Computed values

r²SCAN predicts that GaCuHf4C2 (P-6m2, no. 187) has a reflectivity (450 nm) of 43 %, a reflectivity (550 nm) of 36 %, a reflectivity (633 nm) of 51 % and a reflectivity (650 nm) of 50 %.
r²SCAN gives Sc4C2SbSe (P-6m2) a reflectivity (450 nm) of 42 %, a reflectivity (550 nm) of 48 %, a reflectivity (633 nm) of 41 % and a reflectivity (650 nm) of 41 %.
r²SCAN gives AuPtSc2 (P4/mmm, no. 123) a reflectivity (450 nm) of 17 %, a reflectivity (550 nm) of 38 %, a reflectivity (633 nm) of 57 % and a reflectivity (650 nm) of 60 %.
r²SCAN gives LaPdGa (Pnma) a reflectivity (450 nm) of 48 %, a reflectivity (550 nm) of 51 %, a reflectivity (633 nm) of 53 % and a reflectivity (650 nm) of 54 %.